Calculated properties

(0001) cleavage through a layer of substitutional Te on Ru sites in Ru in P63/mmc, No. 194 (1 Te per 4 primitive in-plane unit cells (planar density 3.95 × 10¹⁴ cm⁻²), electrically neutral cell, fracture plane between layers initially 2.13 Å apart) was studied in RPBE on rescaled r2SCAN geometries (remark: not checked against measurements), where its ideal work of separation to form two relaxed surfaces equals 3.17 J m⁻².
Cleavage on the (101) plane of ZrO2 in P42/nmc (tetragonal structure, cut between atomic planes 1.17 Å apart, with O outermost on both sides, reconstructed in a cell of 3.60 × 12.70 Å) was studied in r²SCAN (remark: not checked against measurements), where its work of cleavage into two relaxed surfaces with the energetically most favourable structure found at the r2SCAN level equals 2.48 J m⁻².
Decohesion between adjacent (10-10) planes in SiO2 in P3121, No. 152 (α-quartz-type, non-planar cleavage with the two halves interpenetrating by 1.15 Å, each oxygen-terminated) was studied in PBEsol on rescaled r2SCAN geometries (remark: not checked against measurements; the slab may have begun to change phase, so it may depend on the thickness; may depend on the slab's thickness), where its ideal work of separation to form two surfaces relaxed with (1×1) periodicity equals 2.90 J m⁻².
Within RPBE on rescaled PBEsol geometries, (0001) cleavage through a layer of substitutional Au on Co sites in Co in P63/mmc, No. 194 (1 Au per 4 primitive in-plane unit cells (planar density 4.78 × 10¹⁴ cm⁻²), electrically neutral cell, fracture plane between layers initially 1.98 Å apart) (remark: not checked against measurements) is found to have an ideal work of separation to form two relaxed surfaces of 2.88 J m⁻².